Computed values

Formula	Space group	System	Theory	Remark	Result
NiCl$_2$ bulk	R-3m	etch reaction NiCl2(s) + 2 NH3(g) → NiCl2(NH3)2(g)	r²SCAN+rVV10	another spin state is close in energy	energy change of the overall reaction per etched atom 0.13 eV
amorphous indium gallium zinc oxide with an atomic ratio of In:Ga:Zn = 1:2:1	-	Ga atom (neighbours O at 1.86, 1.94, 1.97 and 2.14 Å; H at 1.61 Å; nearest metal Ga at 2.94 Å; 1.61 Å from the defect) at an O vacancy holding one H (charge +1; as H on metal; the missing O was bonded to 3 Ga; nearest metals Ga at 1.9 Å, Ga at 2.3 Å, Ga at 2.3 Å, Zn at 2.5 Å and Ga at 3.4 Å)	r2SCAN meta-GGA	not checked against measurements; a learned potential made the glass; without the cell's charged background, about 0.2 eV higher per unit of positive charge; with the core hole its sign may differ	initial-state gallium 1s core-electron binding energy minus its mean value in the film without defects -0.13 eV; Ga 1s binding energy shift in the initial-state approximation, relative to the same atom without the defect 0.08 eV
the reactant complex of the gas-phase insertion SiH(CH3)3 + SiHCl → CH3Si(CH3)2SiH2Cl	-	singlet	r²SCAN-D4//ωB97X-D3(BJ)	not checked against measurements	enthalpy change from the free reactants at 298 K -56.2 kJ/mol
S-site CO substitutional in a freestanding trigonal-prismatic (2H) MoS$_2$ monolayer	-	-	rev-vdW-DF2	such values missed their lab check	(-2/-1) CTL above the VBM 2.28 eV; (-2/-1) CTL below the CBM -0.55 eV; vacuum-referenced (-1/-2) charge transition level -3.88 eV
first intermediate (IM1) of the aqueous Si(OSiH$_3$)F$_2$-OSiH$_3$ + HF reaction (Si–O cleavage, SiO$_2$ cluster model)	-	4 further explicit waters, etchant at 1 mol/L, associative path; at this point: adduct	B3LYP-D4/C-PCM	-	Si–O(leaving group) distance 1.671 Å
gas-phase dissociation SnMe3(NEt2) → SnMe2(NEt2) + CH3	-	-	B2GP-PLYP-D3(BJ)//ωB97X-D3(BJ)	not checked against measurements	BDE at 0 K 2.76 eV
zinc-blende GaP	F-43m	O$_{\mathrm{P}}$, total magnetization (μB): 0 for q = +1, 1 for q = 0	HSE06 hybrid DFT	this level is far from its measurements	total mass-weighted distortion ΔQ (+1/0) 3.73 amu^½ Å; maximum ionic displacement between the +1 and 0 charge states 0.42 Å
monoclinic HfO2	P21/c	W on Hf's site next to interstitial O, charge 0	r2SCAN meta-GGA	such values missed their lab check, which had only other elements; the frozen core may make Hf's shifts 10 to 20% too large	initial-state ΔBE(Hf 4f) vs. defect-free crystal (single atom at r = 2.6 Å from defect center) 0.09 eV; initial-state ΔBE(Hf 4f) vs. defect-free crystal (single atom at r = 2.7 Å from defect center) 0.45 eV; initial-state ΔBE(Hf 4f) vs. defect-free crystal (single atom at r = 4.5 Å from defect center) 0.24 eV
dehydrated amorphous SiO$_2$ with strained, exposed Si sites and 1.4 free OH/nm²	-	Si atom (in HI2Si; bonded to H and 2 I, and to O of the surface) of reacted SiH2I2 (split into HI2Si (on O) and H (on Si)), surface coverage 0.69 nm⁻²	PBEsol ΔSCF on r²SCAN+rVV10 geometries	not checked against measurements; one small patch, and a learned potential made the glass; the surface is metastable, as it has a lower form; other products may be lower	Si 2p3/2 core-level shift relative to Si bonded to 2 H and 2 I in gas-phase SiH$_2$I$_2$ -0.18 eV
amorphous InGaZnO4 of low density (5.53 g/cm³)	-	Ga atom (bonded to 4 O; 3.18 Å from the defect) at interstitial H (charge -1; as H on metal; nearest metals Zn at 1.6 Å, Zn at 2.0 Å, Zn at 2.6 Å, Ga at 3.1 Å and Ga at 3.2 Å)	HSE06 on r²SCAN geometries	such values missed their lab check; a learned potential made the glass; usually not the lowest form at this charge	⁷¹Ga quadrupole coupling C_Q (eQV_zz/h) 19.2 MHz
reaction Ni(iPr-dad)* → Ni(CH3CH(CH3)NCHCNCH(CH3)CH3)* + H* on Si-terminated NiSi2(111)	-	iPr-dad: 1,4-diisopropyl-1,4-diazabutadiene	RPBE//rev-vdW-DF2	-	activation energy from the adsorbed reactant 0.71 eV
bixbyite In$_2$O$_3$	-	(Ti$_{\mathrm{In}}$–O$_{\mathrm{i}}$) defect complex, charge-state-specific ground-state geometry	HSE06 hybrid DFT	not checked against measurements	(-1/+1) CTL above the VBM 2.19 eV; linear pressure coefficient of ε(+1/-1) − E$_{VBM}$ 12 meV/GPa; ∂(E$_{CBM}$ − ε(+1/-1))/∂P 25 meV/GPa
Ag	Fm-3m	B$_{\mathrm{i}}$, minimum-energy geometry along the jump path	r2SCAN meta-GGA	the same calculation in PBEsol missed its lab check	one third of the trace of the isotropic elastic dipole tensor, Tr(P)/3 (positive if the defect expands the lattice) 7.3 eV
O/Al(100) with 3.1 O atoms nm⁻² adsorbed on the originally clean surface	-	reaction H2O(g) → O(surface) + H2(g), surface unit cell of 1.27 nm²	r²SCAN+rVV10	this method missed its lab check; a rebuilt layer, which a real surface needn't reach	average reaction energy from zero to this coverage -2.18 eV
gas-phase ion-pair formation e⁻ + Te(NMe2)(OH) → Te(OH)⁻ + NMe2⁺ + e⁻	-	-	CCSD(T)//ωB97X-D3(BJ)	not checked against measurements; a ground state's spin is unsure; the ion is taken intact, though it has a lower isomer	minimum energy thermochemically required for the reaction at 0 K 9.18 eV
metathesis reaction In(CH$_3$)$_3$(g) + SiH$_3$N(CH$_3$)$_2$(g) → In(N(CH$_3$)$_2$)(CH$_3$)$_2$(g) + SiH$_3$CH$_3$(g)	-	-	r²SCAN-D4//ωB97X-D3(BJ)	not checked against measurements	ΔH$_{rxn}$ at 298 K -1.4 kJ/mol